DFT results

| Crystal | Space group | Case | Theory | Result |
|---|---|---|---|---|
| monoclinic HfO$_2$ | P2$_1$/c, No. 14 | nitrogen–magnesium defect pair (NO–MgHf), charge 0, spin 1/2, on the O site with 3 Hf at a mean 2.08 Å, about C1 symmetry, nucleus: Hf with 6 O at 2.04 to 2.27 Å and 1 N at 2.24 Å, 2.24 Å from the atom with the most spin | PBEsol on HSE06 geometries | net unpaired spin inside the atomic Voronoi polyhedron 0.001 electrons |
| 4H-SiC | - | phosphorus–beryllium defect pair (PC–BeSi), 4H polytype, charge 0, spin 1/2, on the hexagonal site of Si and the quasi-cubic site of C, about C1 symmetry, nucleus: Si with 4 C at 1.86 to 1.90 Å, 4.56 Å from the atom with the most spin | HSE06 hybrid DFT | net unpaired spin inside the atomic Voronoi polyhedron 0.013 electrons; s contribution to the site's PAW-sphere spin magnetisation 0.001 electrons; p-orbital spin population in the atom's PAW sphere 0.007 electrons; d-orbital spin population in the atom's PAW sphere 0.004 electrons |